Simulation summary

Within r²SCAN, orthorhombic Pt14AuIn (space group Amm2) is found to have a zz component of the Au electric-field-gradient tensor in its principal axis system of 13.5 ×10²¹ V/m², a gold electric field gradient (EFG) asymmetry parameter of 0.64, a magnitude of the Au quadrupole coupling constant of 179 MHz and a max. NQR freq. (Au) of 95.3 MHz. triclinic Ag3Au2Br8 (space group P-1) was studied in r2SCAN+rVV10, where its zz component of the Au electric-field-gradient tensor in its principal axis system equals 10.1 ×10²¹ V/m², its gold electric field gradient (EFG) asymmetry parameter equals 0.05, its magnitude of the Au quadrupole coupling constant equals 134 MHz and its max. NQR freq. (Au) equals 66.9 MHz. Within r²SCAN, orthorhombic La6IrZn5 (space group Cmmm) is found to have a zz component of the Ir electric-field-gradient tensor in its principal axis system of -7.88 ×10²¹ V/m², an iridium electric field gradient (EFG) asymmetry parameter of 0.95, a magnitude of the Ir quadrupole coupling constant of 155 MHz and a max. NQR freq. (Ir) of 88.6 MHz. Within r²SCAN, tetragonal SrAu2P (space group I-4m2) is found to have a zz component of the Au electric-field-gradient tensor in its principal axis system of 45.9 ×10²¹ V/m² and a gold electric field gradient (EFG) asymmetry parameter of 0.56.